DFT results

When HfTaSnTe6 [P3m1] is calculated with rev-vdW-DF2, the average DOS within approximately ±0.2 eV of the Fermi level is 0.596 states/eV per atom.

We ran PBEsol+SOC on TiMn2B4 [Immm] and found that its average DOS within approximately ±0.2 eV of the Fermi level is 0.390 states/eV per atom, its maximum site-projected spin moment is 2.032 μ_B and its maximum absolute local orbital moment is 0.018 μ_B.

We ran r2SCAN+rVV10 on PdCo3SiGe3 [Cm] (-2.4% biaxial strain in the (100) plane, other dimensions held) and found that its average DOS within approximately ±0.2 eV of the Fermi level is 0.452 states/eV per atom, its elastic strain energy is 19.32 meV per atom and its half-trace of the in-plane stress tensor (compression negative) is -10.45 GPa.

We ran TM on TiMn2Al [P4/mmm] (remark: doubtful) and found that its average DOS within approximately ±0.2 eV of the Fermi level is 0.497 states/eV per atom, its ⟨vF⟩ is 2.472 10⁵ m/s, its spin polarization around the Fermi energy is -67.01 % and its maximum site-projected spin moment is 1.789 μ_B.

We ran DFT (PBEsol) on Zr2BiN [P63/mmc] (in the unit cell of Zr2InN) and found that its average DOS within approximately ±0.2 eV of the Fermi level is 0.516 states/eV per atom.

When AuPd3 [Cmmm] (at 6 GPa) is calculated with PBEsol+SOC, the average DOS within approximately ±0.2 eV of the Fermi level is 1.506 states/eV per atom and the ⟨vF⟩ is 2.682 10⁵ m/s.

When BaSnCu2P2 [P-3m1] is calculated with WC, the average DOS within approximately ±0.2 eV of the Fermi level is 0.281 states/eV per atom.

We ran r2SCAN+D3(BJ) on Ge3S2Se2Te2 [P3m1] and found that its average DOS within approximately ±0.2 eV of the Fermi level is 0.498 states/eV per atom.

We ran LDA+SOC on Ti4AgAl5 [P4/mmm] (ε_[001] = +1.6%, uniaxial) and found that its average DOS within approximately ±0.2 eV of the Fermi level is 0.768 states/eV per atom.

We ran optPBE-vdW on Na2RuBr6 [R-3] (in the unit cell of Ag2RuBr6) and found that its average DOS within approximately ±0.2 eV of the Fermi level is 0.622 states/eV per atom, its spin polarization around the Fermi energy is -99.49 % and its maximum site-projected spin moment is 1.372 μ_B.

We ran DFT (PBEsol) on Y4IrSe3 [Cmmm] (in the unit cell of Y4IrS3) and found that its average DOS within approximately ±0.2 eV of the Fermi level is 0.575 states/eV per atom.

We ran HSE03 on Hf2Mo3 [R-3m] and found that its average DOS within approximately ±0.2 eV of the Fermi level is 0.790 states/eV per atom.

We ran DFT-LDA on ZrTaW2C4 [C2/m] and found that its average DOS within approximately ±0.2 eV of the Fermi level is 0.244 states/eV per atom.

We ran WC on TiNi2Si6 [Immm] and found that its average DOS within approximately ±0.2 eV of the Fermi level is 0.437 states/eV per atom.

We ran rVV10 on TaPt2Se3Te3 [Cm] (at 2 GPa) and found that its average DOS within approximately ±0.2 eV of the Fermi level is 0.518 states/eV per atom.

We ran SCAN on TiNbSi4 [F222] (-3.6% uniaxial strain along [010], other dimensions held) and found that its average DOS within approximately ±0.2 eV of the Fermi level is 0.239 states/eV per atom.

We ran DFT-LDA on V4CuNi3 [Fmm2] (+1.5% biaxial strain in the (001) plane) and found that its average DOS within approximately ±0.2 eV of the Fermi level is 1.192 states/eV per atom.

We ran r2SCAN meta-GGA on A15 Ti3Ir (ε_[110] = +1.5%, uniaxial) (remark: doubtful: the cells may differ in a second way, such as a distortion that only some of them made, so their differences needn't come from the stated change) and found that its average DOS within approximately ±0.2 eV of the Fermi level is 1.118 states/eV per atom.

When Nb6Cr2Sn [Imm2] (-1.5% biaxial strain in the (001) plane) is calculated with r2SCAN meta-GGA, the average DOS within approximately ±0.2 eV of the Fermi level is 0.973 states/eV per atom, the elastic strain energy is 6.774 meV per atom and the half-trace of the in-plane stress tensor (compression negative) is -3.967 GPa.

We ran OFR2 on Pt7Pb [Fm-3m] (in the unit cell of Pt7Ge) and found that its average DOS within approximately ±0.2 eV of the Fermi level is 1.048 states/eV per atom.

When B11 TiAu [P4/nmm] (+3% biaxial strain in the (110) plane) is calculated with WC, the average DOS within approximately ±0.2 eV of the Fermi level is 0.553 states/eV per atom and the ⟨vF⟩ is 3.951 10⁵ m/s.

When ReCl6 (rhenium hexachloride) [P-31m] (under biaxial strain of +2% in the (0001) plane, other dimensions fixed) is calculated with r2SCAN+rVV10, the average DOS within approximately ±0.2 eV of the Fermi level is 0.514 states/eV per atom, the spin polarization around the Fermi energy is 99.87 %, the maximum site-projected spin moment is 0.929 μ_B, the elastic strain energy is 1.746 meV per atom and the half-trace of the in-plane stress tensor (compression negative) is 0.781 GPa.

When Ta5C3As2 [R-3m] is calculated with r2SCAN+SOC, the average DOS within approximately ±0.2 eV of the Fermi level is 0.372 states/eV per atom.

When Nb2WCo4Ag [Pmmm] (in the unit cell of Nb2WCo4Ni) is calculated with r2SCAN meta-GGA, the average DOS within approximately ±0.2 eV of the Fermi level is 0.795 states/eV per atom.